Task: estimate the binary-encounter-Bethe (BEB) theory on G0W0 levels//ωB97X-D3(BJ) result for gaseous MoOCl(OMe) (name: chloro(methoxo)oxomolybdenum) (remark: not checked against measurements).
Answer: peak total electron-impact ionization cross section 14.6 Å² and electron energy at the peak of the ionization cross section 80 eV

Task: estimate the r2SCAN-D4//ωB97X-D3(BJ) result for the oxidative addition Co(CO)3(g) + Cl2(g) → CoCl2(CO)3(g) (remark: the same calculation in ωB97M-V missed its lab check on transition metals' reaction enthalpies; the path may end in a higher isomer of the product).
Answer: reaction enthalpy at 298 K -261.2 kJ/mol

Q: What does r2SCAN+rVV10 give for 2H-WS2 (P63/mmc) substitutionally doped with fluorine to 7.7×10²⁰ cm⁻³ (2.08% of the sulfur sites) (bulk layered crystal, periodic array of neutral dopants, at the undoped r2SCAN+rVV10 lattice, a competing form, site symmetry 3m) (remark: not checked against measurements)?
A: The energy relative to the preferred form with site symmetry m is 0.24 eV, the mean nearest-neighbor distance of F is 2.298 Å, the displacement of F from the lattice site is 0.18 Å and the magnetic moment per dopant is 0.96 μB.

Task: estimate the rev-vdW-DF2 result for the reaction Ti(CH3)Cl3* + Al* → Ti(CH3)Cl2* + AlCl* on Al-terminated γ-TiAl(110) precovered with 17.5 Al per nm² (1.37 nm² cell) (remark: this method missed its lab check on clean surfaces' barriers; only an estimate, as no saddle converged; the top lies below the separated reactants or products).
Answer: activation barrier from the separately adsorbed reactants -0.05 eV

Q: What does r²SCAN give for a Zn atom (bonded to 4 O; 3.93 Å from the defect) at an O vacancy holding two H (charge +2; as one H on metal and a hydroxyl; the missing O was bonded to 2 Ga and 2 Zn; nearest metals Ga at 1.7 Å, Ga at 2.3 Å, Zn at 2.4 Å, Zn at 2.5 Å and Ga at 3.5 Å) in amorphous Ga-Zn mixed oxide with a molar Ga-to-Zn ratio of 2:1 (remark: not checked against measurements; a learned potential made the glass; without the cell's charged background, about 0.2 eV higher per unit of positive charge; with the core hole its sign may differ)?
A: The initial-state Zn 1s binding-energy shift (relative to its element's mean in the defect-free film) is -0.27 eV and the initial-state Zn 1s binding-energy shift (relative to the same atom without the defect) is -0.01 eV.

Task: estimate the PBEsol ΔSCF on r2SCAN+rVV10 geometries result for a surface Hf atom (bonded to 5 O, and to O of the adsorbate; 1.4 Å below the adsorbate-free surface's top heavy atom) beside reacted W(CO)6 (turned into C6H2NO6W (with NH2 from the slab, on Hf)) on amine-functionalized monoclinic HfO2(001) bearing 3.8 bridging NH2 and 3.8 bridging OH groups per square nanometer (coverage 0.95 per nm²) (remark: its lab check passed, but had no case like this; the surface is metastable, as it has a lower form; other products may be lower; less sure for a transition metal in a compound).
Answer: core-level Hf 4f7/2 binding-energy shift (relative to the substrate's own line) -0.05 eV

Q: What does BEEF-vdW on rev-vdW-DF2 geometries give for an ordered monolayer of the phosphonic acid C7H9O3P (R-PO(OH)2 → RPO3H* + H*, R = benzyl, H* on a surface anion) on bare anatase TiO2(101) (5.17 molecules per nm², 2 per cell) (remark: not checked against measurements; protons moved, so the layer isn't quite the equation's product)?
A: The reaction energy per molecule (from the uncoated surface and the gas, negative if favourable) is -1.07 eV.

Task: estimate the HSE06-D3(BJ)//r2SCAN+rVV10 result for the etch step (*Ge)GeH2(OH) + HCl(g) → *GeH + GeH2Cl(OH)(g) (HCl breaking the last Ge-Ge back bond) on H-Ge(111) surface with each top Ge atom singly terminated (1.25 nm² cell) (remark: its k-points omit Γ, so the gap may be too wide).
Answer: computed gap of the thin slab with its surface states (before the step) 1.82 eV, highest occupied level of the slab (before the step, relative to vacuum) -5.07 eV, lowest unoccupied level of the slab (before the step, relative to vacuum) -3.25 eV, computed gap of the thin slab with its surface states (at the transition state) 1.82 eV, computed gap of the thin slab with its surface states (after the step, with any gaseous product gone) 1.82 eV and highest occupied level of the slab (after the step, with any gaseous product gone, relative to vacuum) -4.87 eV

Task: estimate the HISS result for In replacing Al near the interface of an amorphous Al2O3 layer on amorphous In3GaZn2O8 (0.3 Å into the amorphous Al2O3 from interface 1, at a site bonded to 4 O, Fermi level at the VBM of amorphous In3GaZn2O8, against tetragonal In and fcc Al) (remark: one site in one model; a hybrid's energy for a metal is a doubtful reference; not checked against measurements).
Answer: formation energy (charge 0) 4.72 eV

Task: estimate the optB88-vdW//rev-vdW-DF2 result for the reaction 9 Cu(P(CH3)3)Cp(g) + 15/2 [AlH(CH3)2]2(g) → Cu9Al4(s) + 3 Al(CH3)2Cp(g) + 8 Al(CH3)3(g) + 6 CpH(g) + 9 P(CH3)3(g) + 9/2 H2(g) (remark: this method missed its lab check, putting depositions too far uphill).
Answer: electronic reaction energy -1.29 eV, reaction free energy with each gas at 1 bar (200 °C) -11.01 eV, reaction free energy with each gas at 1 bar (300 °C) -12.90 eV and reaction free energy with each gas at 1 bar (400 °C) -14.76 eV

Q: What does HSE give for a vacancy of Mo beside O on Se's site in free-standing monolayer 2H-MoSe2 (remark: not checked against measurements)?
A: The formation energy when neutral (from O2 gas, bcc Mo and solid Se) is 5.12 eV.

Q: What does r2SCAN ΔSCF on r2SCAN+rVV10 geometries give for a surface Ru atom (bonded to O and 9 Ru, and to 2 C and Co of the adsorbate; 1.0 Å below the adsorbate-free surface's top heavy atom; one of 3 alike) beside intact adsorbed Co(CO)3(NO) on Ru(0001) with one hcp-bound O atom per four top-layer Ru atoms (2×2 periodicity) (coverage 0.99 per nm²) (remark: its lab check passed, but had no case like this)?
A: The core-level Ru 3d5/2 binding energy (from the Fermi level, calibrated to one measured line) is 280.21 eV, the core-level Ru 3d5/2 binding-energy shift (relative to the substrate's own line) is 0.22 eV, the initial-state part of the Ru 3d5/2 shift (relative to the substrate's own line) is 0.23 eV and the final-state (screening) part of the Ru 3d5/2 shift (relative to the substrate's own line) is -0.01 eV.

Q: What does HISS give for an S vacancy with added 2 H near the interface of amorphous SiO2 on monolayer MoS2 (1.5 Å into the monolayer MoS2 from interface 1) (remark: one site in one model; not checked against measurements)?
A: The passivation reaction energy (negative if exothermic) exchanging atoms with H2 molecules (Fermi level at mid-gap of monolayer MoS2) is -0.36 eV.

Q: What does r2SCAN on HSE06 geometries give for a pair made of Al at the Ge position and Si at the Ge position in alpha-quartz germanium(IV) oxide in P3121 (charge 0, spin 1/2, about C1 symmetry, nucleus: Ge with 4 O at 1.72 to 1.82 Å, 1.82 Å from the atom with the most spin) (remark: HSE06, which gave the structure, may spread the hole too far; the isotropic part lacks core polarization)?
A: The isotropic ⁷³Ge hyperfine coupling a is 13.7 MHz and the axial ⁷³Ge hyperfine coupling b (A∥ = a + 2b) is 0.36 MHz.

Q: What does r2SCAN ΔSCF give for an O atom (bonded to 1 Ti at 1.92 Å, 1 Mo at 2.01 Å and 1 Hf at 2.05 Å; bonded to the added Ti; 1.9 Å into the monoclinic HfO2(010) from the electrode's outer plane) at Ti on Hf's site (3.2 Å into the monoclinic HfO2(010) from the electrode's outer plane) in a stack of Mo(110)/m-HfO2(010)/Mo(110) MIM structure with 5.6 added oxygen atoms per nm² (remark: atoms' shifts narrowly missed their lab check; one small model of the interface; the shift's zero is unsure by a few tenths of an eV)?
A: The core-level O 1s binding-energy shift (relative to the mean line 3 to 5.5 Å from the metal in the monoclinic HfO2(010) without the defect) is -1.02 eV.

Task: estimate the r2SCAN ΔSCF on r2SCAN+rVV10 geometries result for a C atom (in C9H24N3Zr; bonded to 2 H, N and C; C-N 1.47 Å, C-C 1.52 Å) of the adsorbed product of the step Zr(NEtMe)4 → Zr(NEtMe)3* + NEtMe* on clean TiN(100) (coverage 0.86 per nm²) (remark: not checked against measurements; the product may have lower forms).
Answer: initial-state part of the C 1s shift (relative to C bonded to 2 H, N and C in gaseous Zr(NEtMe)4, after adding the adsorbate-free surface's work function) 0.91 eV

Q: What does DD-PBE0 on HSE06 geometries give for a pair made of Si at the Zr position and Si at the Zr position in monoclinic zirconium(IV) oxide (charge -1, spin 1/2, about C1 symmetry, nucleus: Si with 4 O at 1.64 to 1.67 Å, part of the defect, 5.87 Å from the atom with the most spin) (remark: this charge is never the stable one)?
A: The net spin on the atom (in its Voronoi cell) is 0.000 electrons.

Q: What does rev-vdW-DF2//r2SCAN+rVV10 give for a neutral Se atom on As's site in clean GaAs(111)B(2×2) slab (1.66 nm² cell) (remark: r2SCAN+rVV10 missed its lab check; includes a rearrangement of the surface)?
A: The segregation energy from the fifth atomic layer to the top atomic layer (a site that bears an adatom) (negative if favourable) is -0.28 eV.

Q: What does r²SCAN give for polar orthorhombic (Pca21) Hf0.5Zr0.5O2 with Zn on 3.12% of the cation sites and compensating vacancies on 1.56% of the O sites ((001) film at 0% biaxial strain, one quasi-random Zr16Hf15ZnO63 cell, uniform polarization reversal with oxygen crossing the cation planes, through Pbcm) (remark: the same calculation in r2SCAN+rVV10 missed its lab check; real films switch at far lower fields)?
A: The intrinsic coercive field from the path's steepest slope (forward) is 16.3 MV/cm and the intrinsic coercive field from the path's steepest slope (backward) is 16.3 MV/cm.

Task: estimate the G0W0@ωB97X-D3(BJ)//ωB97X-D3(BJ) result for gaseous ZnMe2(SMe2) (name: (dimethyl sulfide)dimethylzinc) (remark: not checked against measurements).
Answer: binding energy of occupied level 2 (counted from the highest, with levels of like energy grouped) 8.9 eV, binding energy of occupied level 3 (counted from the highest, with levels of like energy grouped) 11.0 eV, binding energy of occupied level 4 (counted from the highest, with levels of like energy grouped) 12.2 eV, binding energy of occupied level 5 (counted from the highest, with levels of like energy grouped) 12.8 eV, binding energy of occupied level 6 (counted from the highest, with levels of like energy grouped) 13.1 eV and binding energy of occupied level 7 (counted from the highest, with levels of like energy grouped) 13.4 eV

Q: What does ωB97M-V//ωB97X-D3(BJ) give for the gas-phase abstraction Sc(MeCp)3 + OH → Sc(cyclo[C(CH2)CHCHCHCH])(MeCp)2 + H2O (remark: this method missed its lab check on activation energies; the saddle lies below the separated products)?
A: The activation enthalpy at 298 K (from separated reactants, doublet path) is -172.9 kJ/mol.

Task: estimate the rev-vdW-DF2 result for MoI4 on CH3-covered, Si-terminated Mo3Si(110) (CH3 coverage 7.4 nm⁻²) (1.35 nm² cell) (remark: this method missed its lab check on clean surfaces; the layer has a lower arrangement that the search missed).
Answer: adsorption energy (negative if bound) -0.52 eV

Q: What does r2SCAN on r2SCAN+rVV10 geometries give for one Kr atom in non-crystalline TiSi2O6 (remark: not checked against measurements; a learned potential made the glass; in some cells counted from a lower form of the glass)?
A: The solution energy at the lowest site (from the free gas, negative if bound, median over 5 cells) is -0.02 eV.

Task: estimate the TASK on r2SCAN geometries result for BP (F-43m) with C on 1.56% of the P sites (6.7×10²⁰ cm⁻³) (periodic array of neutral dopants, at the undoped r2SCAN lattice, no spin-orbit coupling) (remark: the same calculation in HSE06 missed its lab check).
Answer: optical effective mass of the holes 0.356 m_e and unscreened plasma energy 1.61 eV

Q: What does r²SCAN give for interstitial Ni in bixbyite In2O3 in Ia-3 (in the lowest form on its migration path) (remark: not checked against measurements)?
A: The relaxation volume (charge +2, Fermi level at the valence band top) is 6.8 Å³ and the relaxation volume (charge +2, Fermi level at the conduction band bottom) is 17.6 Å³.

Task: estimate the HSE result for a pair made of Si at the Al position and Ti at the Al position in 2H-aluminium nitride (charge -1, spin 3/2, about C1 symmetry, nucleus: Al with 4 N at 1.84 to 1.95 Å, 2.9 Å from the atom with the most spin).
Answer: quadrupole coupling eQVzz/h of ²⁷Al -6.44 MHz, field-gradient asymmetry η 0.16, net spin on the atom (in its Voronoi cell) 0.115 electrons, net s spin on the atom (in its PAW sphere) 0.001 electrons, net p spin on the atom (in its PAW sphere) 0.013 electrons and net d spin on the atom (in its PAW sphere) 0.013 electrons

Q: What does RPBE//rev-vdW-DF2 give for the reaction ScCp2Cl* → ScCpCl* + (Cp)* on Al/Sc-terminated Al3Sc(111) precovered with 6.9 CH3 per nm² (2.03 nm² cell) (remark: the barrier may be far too high, as the path may not begin at the reactant's lowest pose; DFT didn't follow the whole path)?
A: The energy of the transition state relative to the gas-phase reactant is 3.31 eV.

Task: estimate the r2SCAN+rVV10 result for moly disulfide (MoS2) in P63/mmc (2H polytype, in shear on (10-10) along [-12-10], other stresses relaxed).
Answer: strain energy (at 1.4% shear strain) 0.9 meV/atom, strain energy (at 3.5% shear strain) 5.9 meV/atom, strain energy (at 7% shear strain) 23.1 meV/atom, strain energy (at 10.5% shear strain) 50.4 meV/atom and strain energy (at 14% shear strain) 85.8 meV/atom

Q: What does optB86b-vdW on r2SCAN geometries give for Ca diffusing by the vacancy mechanism in copper dialuminide (CuAl2) in I4/mcm (on Al's site, paired with a vacancy of Al, rich limits set by the pure elements or spontaneous vacancies, ignoring other compounds) (remark: the same calculation in r2SCAN missed its lab check; an upper bound; diffusion in real samples may be far faster)?
A: The activation energy of diffusion with equilibrium vacancies (Cu-rich) is 1.59 eV and the activation energy of diffusion with equilibrium vacancies (Al-rich) is 1.83 eV.

Task: estimate the LDA on PBEsol geometries result for disorder due to antisite defects in trinickel aluminide (Ni3Al) in Pm-3m (long-range order parameter 0.90, where 1 is ordered and 0 random, begun with parallel moments) (remark: any ferromagnetism of this host is weak, and may not be real).
Answer: density of states at the Fermi level 1.1 states/(eV atom) and energy above the perfect crystal 0.022 eV/atom

Task: estimate the RPBE//rev-vdW-DF2 result for (CH3)2NNH2(ads) → CH3N(CH2)NH2(ads) + H(ads) on Me-amd-precovered (2.5 nm⁻²) Rh(111) (1.57 nm² cell, Me-amd: N,N'-dimethylacetamidinate) (remark: the reactant is unbound in this method, so this means little).
Answer: activation barrier from the adsorbed reactant 0.73 eV

Task: estimate the r2SCAN molecular dynamics result for the recoil ejection of F from the surface of initially bare Mo(100), then modified (added F: 7.6 per nm²) (kick along the outward normal to the F atom, which has 2 F-Mo bonds to the surface and lies 0.01 Å below the highest atom, 0.79 nm² cell at 0 K, one trajectory after a recoil of 6.058 eV) (remark: the fragment may still share charge with the slab where its flight was stopped).
Answer: greatest force pulling the F back 3.02 eV/Å, rise of the F at the greatest force 0.63 Å, angle of its flight from the normal (as the F comes clear) 6 degrees, kinetic energy of its lateral motion (as the F comes clear) 0.02 eV, kinetic energy of the slab (as the F comes clear) 0.08 eV and largest displacement in the slab (as the F comes clear) 0.08 Å